| Formula | Symmetry | Case | Method | r²SCAN adsorption energy of O [eV] |
|---|---|---|---|---|
| Fe₇Co₄Ga | C2/m | (0 0 1) facet, slab: large | r²SCAN | -0.834 |
| RuIr4 | I4/m | (121) surface, slab: large | r²SCAN | 0.38 |